Calculated properties

Within r2SCAN meta-GGA, interstitial Ag in ZrSiO4 (space group I41/amd) is found to have a distance from the Ag atom to its nearest neighbour, O (charge +3) of 1.95 Å, a distance from the Ag atom to its nearest neighbour, O (charge +2) of 2.03 Å, a distance from the Ag atom to its nearest neighbour, O (charge +1) of 2.14 Å and a distance from the Ag atom to its nearest neighbour, O (charge -1) of 2.26 Å.